compound & symmetry & system & functional & remark & result \\
\hline
Cd$_{2}$PtAg & P4/mmm, #123 & on the lattice of Mg2PtAg & optB88-vdW & doubtful & mean Fermi speed 7.886 10⁵ m/s \\
In2AuAg & Fm-3m & - & HSE06 & doubtful & mean Fermi speed 13.65 10⁵ m/s \\
AuLi$_{3}$ & Pm$\bar{3}$m, #221 & - & HSE06 & doubtful & mean Fermi speed 7.851 10⁵ m/s \\
CaLa$_{2}$Cu & P4/mmm, #123 & - & WC & doubtful & mean Fermi speed 2.301 10⁵ m/s \\
BaCaAuGa & R3m, #160 & - & HSE06 & doubtful & mean Fermi speed 4.356 10⁵ m/s \\
ordered Ta$_{0.5}$Nb$_{0.5}$Pd & P4/mmm, #123 & - & r²SCAN+SOC & doubtful & mean Fermi speed 4.772 10⁵ m/s \\
LaPt$_{3}$ & Pm$\bar{3}$m, #221 & on the lattice of LaSn3 & SG4 & doubtful & mean Fermi speed 3.167 10⁵ m/s \\
germanium ditelluride & P$\bar{3}$m1, #164 & - & SCAN+rVV10 & doubtful & mean Fermi speed 11.05 10⁵ m/s \\
Y2PtIn & P4/mmm & - & BEEF-vdW & doubtful & mean Fermi speed 3.700 10⁵ m/s \\
V$_{2}$MoFe & Fm$\bar{3}$m, #225 & - & HISS & doubtful & mean Fermi speed 3.516 10⁵ m/s \\
AuSn2In & I4/mmm & - & r²SCAN+D3(BJ)-ATM & doubtful & mean Fermi speed 11.70 10⁵ m/s \\
PdNiAuIn & Pmmm, #47 & -1% biaxial strain in the (001) plane & PBEsol & doubtful & mean Fermi speed 4.121 10⁵ m/s \\
CV2 & P-3m1 & -2.4% uniaxial strain along [11-20] & HISS & doubtful & mean Fermi speed 3.951 10⁵ m/s \\
MoPt & Pmma, #51 & - & PBEsol & - & mean Fermi speed 3.758 10⁵ m/s; direction-averaged Drude plasma frequency 5.120 eV; orientation-averaged ρλ product 9.052 10⁻¹⁶ Ω m² \\
Ir2InPb & P4/mmm & on the lattice of Ir2InGa & PBEsol & doubtful & mean Fermi speed 7.618 10⁵ m/s \\
ordered Nb$_{0.5}$Ta$_{0.5}$Al & Cmmm, #65 & - & r²SCAN+rVV10 & doubtful & mean Fermi speed 4.952 10⁵ m/s \\